First-principles data

[DFT-HSE06] KGdSeS in P2/m: harmonic mean of the directional hole effective masses = 0.459 m_e, polycrystalline shear modulus in the Voigt-Reuss-Hill approximation = 25.96 GPa, E_Hill = 64.06 GPa, largest atomic spin magnetic moment = 7.025 μB, Poisson's ratio (Hill) = 0.234, isotropic aggregate VP = 4.071 km s⁻¹